Simulation summary

- IrCoGe₂ [P2₁]: hybrid DFT (HSE06) (remark: doubtful: it includes the strain energy of another functional's geometry) E_mix (ref. CoGe and IrGe, both P213) -13.40 meV/atom